[r2SCAN] GaN, Ga-site Sn (SnGa), q = +1: Bader charge of N (mean over 3 atoms 2.0 Å from the defect's centre) = -1.60 e, Bader charge of N (one atom 2.1 Å from the defect's centre) = -1.60 e, Bader charge of N (one atom 3.2 Å from the defect's centre) = -1.62 e, Bader charge of Ga (mean over 10 atoms 3.2 Å from the defect's centre) = 1.62 e
[r²SCAN+rVV10] Pt adatom on a free-standing 1H-MoSe2 monolayer with two neighbouring V_Se2 column vacancies, top and bottom Se missing in each (remark: not checked against measurements; leaving the opening costs more): barrier to pass through the sheet from where it lands = 0.23 eV
[r²SCAN + Kubo-Greenwood on PBEsol geometries] HfN (space group Fm-3m), randomly placed N vacancies, 12.0 per 100 lattice sites, or 24% of the N sites, atoms at rest, averaged over directions (remark: not checked against measurements): residual resistivity = 139 μΩ cm, residual resistivity per defect concentration = 12 μΩ cm per % of sites
[r²SCAN with HSE06 band edges] InN, In-site Sn (SnIn), Δμ_Sn = 0 eV, Δμ_In = 0 eV, relative to the elemental phases (remark: an unsure finite-size correction; not checked against measurements): formation energy with Fermi level at valence band top (charge +1) = -1.44 eV, formation energy with Fermi level in mid gap = -1.10 eV